Simulation summary

majindeite (Mg2Mo3O8)
functional: HSE06
E_f: -2.26 eV per atom

MgAl3C2N (P63/mmc, hexagonal)
functional: r2SCAN+rVV10
E_f: -0.55 eV per atom

La3Ga2CrO9 (C2)
functional: r²SCAN
E_f: -3.04 eV per atom

alpha-MoSi2
functional: r²SCAN
E_f: -0.47 eV per atom
experiment: formation enthalpy -0.463 eV/atom (298 K)

Tl2Mg10Cd4InAlSe16 (Pm)
functional: r²SCAN
E_f: -1.11 eV per atom

GaAlSb2 (Pmm2)
functional: r²SCAN
E_f: -0.25 eV per atom

HfTa2Ga4 (I4/mmm, tetragonal)
functional: r²SCAN
E_f: -0.35 eV per atom

Co8Ir15Zn9 (P3m1, trigonal)
functional: r²SCAN
E_f: -0.09 eV per atom

CsLa3Ir3Si10 (Amm2)
functional: r²SCAN
E_f: -0.76 eV per atom

Ti4Al2C3 (R-3m)
functional: r²SCAN
E_f: -0.79 eV per atom

K2Ta5N8 (P2/m, monoclinic)
functional: r²SCAN
E_f: -1.09 eV per atom

La2Ce2O7 (Fd-3m, cubic)
functional: r2SCAN+rVV10
E_f: -3.73 eV per atom